Crystal	Symmetry	Functional	Remark	Enthalpy of formation [eV atom⁻¹]
ScCuZnAl	F-43m	r²SCAN	-	-0.42
TlLiHgTe$_{2}$	I-4m2	GGA-PBEsol	-	-0.42
Rb2NbBr6	Fm-3m	DFT-LDA	doubtful: it includes the strain energy of another functional's geometry	-1.59
InB3P2Sb2	Cmm2	MACE-MPA-0 (machine-learned potential)	doubtful: it relaxed to a cell whose proportions differ from the given one's by over 8%	0.24
In$_{3}$GaAs$_{3}$Bi	Cm	GGA-PBEsol	-	-0.10
Sn$_{5}$S$_{2}$Se$_{4}$Te$_{4}$	P3m1	r2SCAN+D3(BJ)	-	-0.30
Nb3CrN3	Immm	GGA-PBEsol	-	-1.02
CoP$_{2}$O$_{6}$	P-31m	GGA-PBEsol	not the ground state	-1.81